Task: estimate the PBEsol result for the band of the antisymmetric C-H stretch of CH3 bonded to C (5 modes per cell) at the reacting site after the step N-H* + Hf(NEtMe)4 → N-Hf(NEtMe)3* + HNEtMe on SiO2(101) (α-cristobalite, 4.9 NH2/nm²) (1.6 nm² cell) (remark: not checked against measurements; one of several forms of this termination; the product may have lower forms).
Answer: integrated IR absorption intensity per cell, polarised along the surface normal 25 km/mol

Q: What does rev-vdW-DF2 give for the band of the torsion of CH3 bonded to N (mixed with the skeletal bend at N bonded to two C, Hf and Ru; rock of CH3 bonded to N; the higher in wavenumber of 2 such; one mode per cell) at the reacting site after the step Hf(NMe2)4 → Hf(NMe2)3* + NMe2* on bare Ru(0001) surface (1.0 nm² cell) (remark: not checked against measurements; the product may have lower forms)?
A: The integrated IR absorption intensity per cell, polarised along the surface normal is 0.8 km/mol.

Task: estimate the r²SCAN+rVV10 result for the band of the Al-F stretch of F bonded to Al (mixed with the motion of the slab's own bonds; the higher in wavenumber of 2 such; one mode per cell) on fluorinated α-Al2O3(1-102), with 8.2 terminal F and 8.2 bridging F per nm² (1.2 nm² cell) (remark: not checked against measurements).
Answer: integrated IR absorption intensity per cell, polarised along the surface normal 610 km/mol

Q: What does PBEsol give for the band of the O-H stretch of weakly hydrogen-bonded OH bonded to three Mg and Mo (2 modes per cell) at the reacting site after the step O-H* + MoO2Cl2 → O-MoO2Cl* + HCl on hydroxylated MgO(111), with 13.1 bridging OH per nm² (0.9 nm² cell) (remark: not checked against measurements; the product may have lower forms)?
A: The integrated IR absorption intensity per cell, polarised along the surface normal is 0.0 km/mol.

Q: What does PBEsol give for the band of the symmetric C-H stretch of CH3 bonded to Si (one mode per cell) at the reacting site after the step SiH3CH3(g) → SiH2CH3* + H* (at two bonded surface atoms (bare Si and bare Si)) on otherwise hydrogen-terminated Si(110) surface (1.3 nm² cell) (remark: not checked against measurements; the product may have lower forms; rough, from few k-points)?
A: The IR band intensity per simulation cell (sum over both field directions parallel to the surface) is 1.3 km/mol.

Q: What does rev-vdW-DF2 give for the band of the Al-O stretch of OH bonded to Al (mixed with the motion of the slab's own bonds; 8 modes per cell) on AlN(0001), with OH on three in four of the top Al atoms and H2O on the rest (1.0 nm² cell) (remark: not checked against measurements; the slab has an unscreened polarization field)?
A: The integrated IR absorption intensity per cell, polarised along the surface normal is 7.2 km/mol.

Task: estimate the rev-vdW-DF2 result for the band of the bend of SiH bonded to two Ge (mixed with the bend of H bonded to two Si; the lower in wavenumber of 2 such; one mode per cell) at the reacting site after the step Cl* + H* → HCl(g) (with both atoms from the first of two neighbouring top atoms that aren't dimerised (SiH-Cl and SiH-H); each site atom also has an outer H) on otherwise H-covered Ge(001)-2×1, with its top layer of Si (2.6 nm² cell) (remark: not checked against measurements; the product may have lower forms).
Answer: integrated IR absorption intensity per cell, polarised along the surface normal 0.0 km/mol

Task: estimate the rev-vdW-DF2 result for the band of the N-H stretch of hydrogen-bonded NH2 bonded to two Si (the higher in wavenumber of 2 such; one mode per cell) at the reacting site before the step N-MoCl4* + NH3 → N-MoCl3(NH2)* + HCl (earlier: MoCl5 binds at N-H and loses Cl as HCl; one surface proton had also moved) on NH2/NH-terminated β-Si3N4(0001) (6.0 NH2 nm⁻², 6.0 NH nm⁻²) (1.5 nm² cell) (remark: not checked against measurements).
Answer: integrated IR absorption intensity per cell, polarised along the surface normal 100 km/mol

Task: estimate the rev-vdW-DF2 result for the band of the Si-N stretch of NH2 bonded to Si (mixed with the motion of the slab's own bonds; antisymmetric Si-N stretch of NH bonded to two Si; 3 modes per cell) on a-Si2N2O with NH2, OH and NH surface densities of 1.7, 3.4 and 3.4 nm⁻² (1.2 nm² cell) (remark: not checked against measurements; one small patch, and a learned potential made the glass).
Answer: integrated IR absorption intensity per cell, polarised along the surface normal 67 km/mol

Q: What does r²SCAN+rVV10 give for the band of the N-C stretch of C bonded to two C and N (mixed with the skeletal bend at C bonded to two C and N; C-C stretch of CH bonded to two C; one mode per cell) at the reacting site after the step aniline → NHPh* + H* (aniline dissociates at a bond to H) on bare Cu(111) surface (0.9 nm² cell) (remark: not checked against measurements; the product may have lower forms)?
A: The integrated IR absorption intensity per cell, polarised along the surface normal is 2.3 km/mol.

Task: estimate the r²SCAN+rVV10 result for the band of the wag of NH2 bonded to Ga (mixed with the rock of NH2 bonded to Ga; the highest in wavenumber of 3 such; 6 modes per cell) on (3 NH2 + NH3)/GaN(0001) with one adsorbate atop every surface Ga (1.0 nm² cell) (remark: not checked against measurements; the slab has an unscreened polarization field).
Answer: integrated IR absorption intensity per cell, polarised along the surface normal 59 km/mol

Task: estimate the PBEsol result for the band of the bend of OH bonded to two Hf (the 3rd highest in wavenumber of 3 such; one mode per cell) at the reacting site after the step OH* + EtSH → SEt* + H2O on OH-covered monoclinic HfO2(-111) (2.3 terminal OH nm⁻², 2.3 bridging OH nm⁻²) (1.3 nm² cell) (remark: not checked against measurements; the product may have lower forms; rough, from few k-points).
Answer: IR band intensity per simulation cell (sum over both field directions parallel to the surface) 150 km/mol